Simulation summary

HSE06 ΔSCF on r2SCAN+rVV10 geometries predicts that an O atom (bonded to C and Nb; accepting 2 H bonds from O; one of 5 alike) of intact adsorbed Nb(OEt)5 on (0001)-oriented α-Al₂O₃ with its surface hydroxylated to 15.3 bridging OH per nm² (coverage 0.73 per nm²) (remark: its lab check passed, but had no case like this) has an O 1s core-level binding energy (CLBE, from the surface's pre-adsorption vacuum level, aligned to one measured peak) of 535.62 eV and an O 1s CLS relative to the substrate component of 1.47 eV.
HSE06 ΔSCF on r2SCAN+rVV10 geometries gives a surface O atom (bonded to 2 H and Al; donating an H bond to Cl, donating an H bond to O; level with the adsorbate-free surface's top heavy atom) beside intact adsorbed BCl3 on AlN(10-10) with one OH adsorbed at each top-layer Al site and one H at each top-layer N site (coverage 1.08 per nm²) (remark: its lab check passed, but had no case like this; the surface is metastable, as it has a lower form; a bond of the surface opens) an O 1s core-level binding energy (CLBE, from the surface's pre-adsorption vacuum level, aligned to one measured peak) of 538.69 eV.
HSE06 ΔSCF on r2SCAN+rVV10 geometries predicts that a surface O atom (bonded to Ti, and to Ti of the adsorbate; level with the adsorbate-free surface's top heavy atom; one of 2 alike) beside the adsorbed product of the step O-H* + O-TiI3* → (O)2TiI2* + HI (earlier: TiI4 binds at O-H and loses I as HI) on surface-hydroxylated anatase TiO₂(001) (4.7 OH_t/nm²) (coverage 0.78 per nm²) (remark: its lab check passed, but had no case like this; the real surface's full reconstruction is left out; the product may have lower forms) has an O 1s core-level binding energy (CLBE, from the surface's pre-adsorption vacuum level, aligned to one measured peak) of 536.00 eV and an O 1s CLS relative to the substrate component of 0.25 eV.
LAK ΔSCF on r2SCAN geometries predicts that an O atom (bonded to 3 Hf at 2.02 to 2.22 Å; 2.6 Å from the defect's centre; 3.7 Å into the monoclinic HfO2(010) from the electrode's outer plane) at interstitial O (1.9 Å into the monoclinic HfO2(010) from the electrode's outer plane) in a stack of monoclinic HfO₂(010) film contacted on both sides by Pt(111) (remark: atoms' shifts narrowly missed their lab check; one small model of the interface; the oxide's binding energies are probably too high) has an O 1s BE (vs. EF, calibrated to one measured line) of 529.62 eV.
PBEsol ΔSCF on r2SCAN+rVV10 geometries gives an O atom (in OH; bonded to H, and to Si of the surface) of reacted H2O (split into OH (on Si) and H (on C)) on 4H-SiC (11-20), clean (coverage 0.93 per nm²) (remark: other products may be lower) an O 1s core-level binding energy (CLBE, from the surface's pre-adsorption vacuum level, aligned to one measured peak) of 536.58 eV.
PBEsol ΔSCF on r2SCAN+rVV10 geometries gives a surface O atom (bonded to H and Si, and to Hf of the adsorbate; donating an H bond to O; 2.7 Å below the adsorbate-free surface's top heavy atom; one of 2 alike) beside intact adsorbed HfI4 on a-SiO₂ terminated by OSi(CH3)3 (2.1 nm⁻²) and OH (2.1 nm⁻²) (coverage 0.69 per nm²) (remark: its lab check passed, but had no case like this; one small patch, and a learned potential made the glass; the surface is metastable, as it has a lower form) an O 1s core-level binding energy (CLBE, from the surface's pre-adsorption vacuum level, aligned to one measured peak) of 537.94 eV and an O 1s CLS relative to the substrate component of 0.40 eV.
r2SCAN ΔSCF on r2SCAN+rVV10 geometries gives an O atom (bonded to C, and to Ga of the surface) of intact adsorbed HCOOH on bare GaAs(110) (coverage 0.74 per nm²) (remark: its lab check passed, but had no case like this; less sure, as electrons probably drifted into a level that the hole pulls down) an O 1s core-level binding energy (CLBE, from the surface's pre-adsorption vacuum level, aligned to one measured peak) of 537.91 eV.
r2SCAN ΔSCF on r2SCAN+rVV10 geometries gives a surface O atom (bonded to H and Ta, and to Ti of the adsorbate; 2.1 Å below the adsorbate-free surface's top heavy atom) beside the adsorbed product of the step O-H* + O-Ti(NMe2)3* → (O)2Ti(NMe2)2* + HNMe2 (earlier: Ti(NMe2)4 binds at O-H and loses NMe2 as HNMe2) on a-Ta₂O₅ (4.7 OH/nm²) (coverage 0.79 per nm²) (remark: its lab check passed, but had no case like this; one small patch, and a learned potential made the glass; the surface is metastable, as it has a lower form; the product may have lower forms) an O 1s core-level binding energy (CLBE, from the surface's pre-adsorption vacuum level, aligned to one measured peak) of 536.35 eV, an O 1s CLS relative to the substrate component of 1.12 eV, an O 1s XPS shift due to initial-state effects, measured from the substrate's own peak of 0.16 eV and a final-state contribution to the O 1s core-level shift relative to the substrate peak of 0.96 eV.
HSE06 ΔSCF on r2SCAN+rVV10 geometries predicts that an O atom (in C8H19HfO3; bonded to H and Hf, and to Hf of the surface) of the adsorbed product of the step O-Hf(OtBu)3* + H2O → O-Hf(OH)(OtBu)2* + tBuOH (earlier: Hf(OtBu)4 binds at O-H and loses OtBu as tBuOH) on hydroxylated (-111) surface of monoclinic HfO₂ with 2.3 terminal and 2.3 bridging OH groups per nm² (coverage 0.76 per nm²) (remark: its lab check passed, but had no case like this; the product may have lower forms) has an O 1s core-level binding energy (CLBE, from the surface's pre-adsorption vacuum level, aligned to one measured peak) of 537.39 eV and an O 1s CLS relative to the substrate component of 2.19 eV.
r2SCAN ΔSCF on r2SCAN+rVV10 geometries gives an O atom (in C11H19O2; bonded to C, and to 2 Mo of the surface; one of 2 alike) of reacted 2,2,6,6-tetramethyl-3,5-heptanedione (enol) (split into C11H19O2 (on Mo) and H (on O)) on Mo(110) slab with a p(2×1) array of O adatoms in threefold-coordinated hollows (½ monolayer) (coverage 0.55 per nm²) (remark: its lab check passed, but had no case like this; other products may be lower) an O 1s binding energy (referenced to the Fermi level, calibrated to one measured line) of 532.17 eV.
HSE06 ΔSCF on r2SCAN+rVV10 geometries predicts that an O atom (bonded to C, and to Ga of the surface) of intact adsorbed HCOOH on pristine GaN(10-10) (coverage 1.01 per nm²) (remark: its lab check passed, but had no case like this; at best metastable, as a reacted form is lower) has an O 1s core-level binding energy (CLBE, from the surface's pre-adsorption vacuum level, aligned to one measured peak) of 535.29 eV.
r2SCAN ΔSCF on r2SCAN+rVV10 geometries gives a surface O atom (bonded to 2 Ga, and to Ga of the adsorbate; 1.7 Å below the adsorbate-free surface's top heavy atom) beside the adsorbed product of the step O-H* + GaEt3 → O-GaEt2* + C2H6 on OH-terminated β-Ga₂O₃(010) with 5.8 terminal and 5.8 bridging hydroxyls per nm² (coverage 0.73 per nm²) (remark: its lab check passed, but had no case like this; the product may have lower forms) an O 1s core-level binding energy (CLBE, from the surface's pre-adsorption vacuum level, aligned to one measured peak) of 535.91 eV, an O 1s CLS relative to the substrate component of 0.17 eV, an O 1s XPS shift due to initial-state effects, measured from the substrate's own peak of 0.20 eV and a final-state contribution to the O 1s core-level shift relative to the substrate peak of -0.03 eV.
r2SCAN ΔSCF on r2SCAN+rVV10 geometries gives an O atom (bonded to C and Ti; one of 2 alike) of intact adsorbed Ti(OiPr)4 on bare β-Si3N4(0001) (coverage 0.67 per nm²) (remark: its lab check passed, but had no case like this; the surface is metastable, as it has a lower form) an O 1s core-level binding energy (CLBE, from the surface's pre-adsorption vacuum level, aligned to one measured peak) of 537.07 eV.
RPBE ΔSCF on r2SCAN+rVV10 geometries predicts that an O atom (in CH3O; bonded to C, and to 3 Ru of the surface) of the adsorbed product of the step MeOH → OMe* + H* (MeOH dissociates at a bond to H) on Ru(0001), with a quarter layer of O in hcp hollows (2×2) (coverage 0.99 per nm²) (remark: the product may have lower forms) has an O 1s binding energy (referenced to the Fermi level, calibrated to one measured line) of 531.44 eV.
PBEsol ΔSCF on r2SCAN+rVV10 geometries predicts that a surface O atom (bonded to Zn, and to Ti of the adsorbate; accepting an H bond from O; 0.1 Å below the adsorbate-free surface's top heavy atom) beside the adsorbed product of the step O-H* + TiCl4 → O-TiCl3* + HCl on hydroxylated wurtzite ZnO(10-10), with 3.0 terminal OH, 3.0 bridging OH and 3.0 H2O per nm² (coverage 0.75 per nm²) (remark: its lab check passed, but had no case like this; the product may have lower forms) has an O 1s core-level binding energy (CLBE, from the surface's pre-adsorption vacuum level, aligned to one measured peak) of 535.01 eV and an O 1s CLS relative to the substrate component of -0.04 eV.
r2SCAN ΔSCF on r2SCAN+rVV10 geometries predicts that an O atom (bonded to 3 Ta of the surface) of reacted CO2 (split into CO (on Ta) and O (on Ta)) on bare (110)-oriented tantalum surface (coverage 0.81 per nm²) (remark: other products may be lower) has an O 1s binding energy (referenced to the Fermi level, calibrated to one measured line) of 530.40 eV.
HSE06 ΔSCF on r2SCAN+rVV10 geometries gives a surface O atom (bonded to H and 3 Mg, and to Mg of the adsorbate; 0.1 Å above the adsorbate-free surface's top heavy atom; one of 2 alike) beside the adsorbed product of the step O-Mg(C5H5)* + O3 → O-Mg(C5H5O3)* (earlier: MgCp2 binds at O-H and loses Cp as CpH) on OH-terminated MgO(111) with a bridging OH density of 13.1 nm⁻² (coverage 1.09 per nm²) (remark: its lab check passed, but had no case like this; the product may have lower forms) an O 1s core-level binding energy (CLBE, from the surface's pre-adsorption vacuum level, aligned to one measured peak) of 534.34 eV and an O 1s CLS relative to the substrate component of 2.25 eV.
r2SCAN ΔSCF on r2SCAN+rVV10 geometries gives an O atom (bonded to C, and to Si of the surface) of intact adsorbed Cr(CO)6 on clean NiSi(010) (Pnma setting, b the shortest axis) (coverage 0.89 per nm²) (remark: its lab check passed, but had no case like this; the thin slab distorts; the surface is metastable, as it has a lower form; at best metastable, as a reacted form is lower) an O 1s binding energy (referenced to the Fermi level, calibrated to one measured line) of 531.31 eV.
r2SCAN ΔSCF on r2SCAN+rVV10 geometries gives an O atom (bonded to Si and Ge of the surface) of reacted O3 (split into 2 × O (on Si) and O (on Ge and Si)) on Cl-terminated Si₀.₅Ge₀.₅(100)-(2×1) (one Cl per dimer atom) (coverage 0.82 per nm²) (remark: one random arrangement of the alloy; other products may be lower) an O 1s core-level binding energy (CLBE, from the surface's pre-adsorption vacuum level, aligned to one measured peak) of 536.61 eV.
PBEsol ΔSCF on r2SCAN+rVV10 geometries gives a surface O atom (bonded to H and Zr, and to Al of the adsorbate; 0.4 Å above the adsorbate-free surface's top heavy atom) beside intact adsorbed AlMe2(OiPr) on hydroxyl-covered monoclinic ZrO₂(-111) with a bridging OH density of 4.5 × 10¹⁴ cm⁻² (coverage 0.75 per nm²) (remark: its lab check passed, but had no case like this; a bond of the surface opens) an O 1s core-level binding energy (CLBE, from the surface's pre-adsorption vacuum level, aligned to one measured peak) of 536.94 eV and an O 1s CLS relative to the substrate component of 2.11 eV.
HSE06 ΔSCF on r2SCAN+rVV10 geometries gives an O atom (in NO; bonded to N) of reacted NO (inserted into a surface Si-Si bond) on Si(100)-(2×1) with the dangling bond of every dimer atom saturated by one H (coverage 0.85 per nm²) (remark: its lab check passed, but had no case like this; other products may be lower; less sure, as electrons probably drifted into a level that the hole pulls down; about the mean of a spin-split line) an O 1s core-level binding energy (CLBE, from the surface's pre-adsorption vacuum level, aligned to one measured peak) of 534.96 eV.
HSE06 ΔSCF on r2SCAN+rVV10 geometries predicts that an O atom (in C2H3O2; bonded to C, and to C of the surface; one of 2 alike) of reacted acetic acid (split into C2H3O2 (on C) and H (on C)) on unpassivated diamond (100) 2×1 with symmetric dimers (coverage 0.99 per nm²) (remark: other products may be lower) has an O 1s core-level binding energy (CLBE, from the surface's pre-adsorption vacuum level, aligned to one measured peak) of 537.53 eV.
r2SCAN ΔSCF gives an O atom (bonded to 2 W at 2.08 to 2.23 Å, 1 Hf at 2.17 Å and 1 La at 2.79 Å; bonded to the added La; 1.7 Å into the monoclinic HfO2(010) from the electrode's outer plane) at La on Hf's site (2.7 Å into the monoclinic HfO2(010) from the electrode's outer plane) in a stack of sandwich of m-phase HfO₂(010) between tungsten (110) slabs (oxygen content raised by 5.6 atoms per nm²) (remark: atoms' shifts narrowly missed their lab check; one small model of the interface; includes a wider rearrangement of the stack; atoms move off their sites; the oxide's binding energies are probably too high) an O 1s BE (vs. EF, calibrated to one measured line) of 530.32 eV.
r2SCAN ΔSCF predicts that an O atom (bonded to 1 Si at 1.63 Å, 1 Hf at 2.04 Å and 1 Ti at 2.07 Å; bonded to the added Si; 2.0 Å into the monoclinic HfO2(001) from the electrode's outer plane) at Si on Hf's site (2.9 Å into the monoclinic HfO2(001) from the electrode's outer plane) in a stack of Ti₃AlC(001)/m-HfO₂(001)/Ti₃AlC(001) MIM structure (remark: atoms' shifts narrowly missed their lab check; one small model of the interface; the stack's own moments are left out; the oxide's binding energies are probably too high) has an O 1s BE (vs. EF, calibrated to one measured line) of 532.02 eV.